DFT results

We ran RPBE//r2SCAN+rVV10 on a neutral Al atom on C's site in bare diamond(001)-2×1 (lateral cell area of 1.01 nm²) (remark: r2SCAN+rVV10 missed its lab check; its electronic state is in doubt) and found that its E_seg(9→1), top layer, negative = favourable is -6.06 eV, its segregation energy to the 3rd atomic layer from the 9th, between the dimer rows (negative = energetically favored) is -2.63 eV and its sixth-layer segregation energy, referenced to the ninth layer, negative if favourable is -0.20 eV. We ran r2SCAN+rVV10 on a neutral P atom on C's site in clean diamond(001)-2×1 (1.01 nm² cell) (remark: this method missed its lab check; a carrier lies partly on the slab's underside; includes a rearrangement of the surface; its electronic state is in doubt; the reference's carrier lies at the surface, so it depends on that one's depth) and found that its E_seg(9→1), top layer, negative = favourable is -6.16 eV and its ΔE(9→3) under a dimer row, negative when favorable is -1.72 eV.